Simulation summary

Calculations on NbZr2CN2 (space group I4/mmm, tetragonal) with PBEsol+DMFT yield a maximum PM-phase persistent d-shell moment of 0.103 μB and a highest instantaneous on-site magnetic moment of the d electrons of 1.644 μB.
With PBEsol+DMFT, we obtain for InZnRhZr (space group F-43m, cubic) a maximum PM-phase persistent d-shell moment of 0.040 μB, a highest instantaneous on-site magnetic moment of the d electrons of 1.175 μB and a mass enhancement m*/m of 1.048.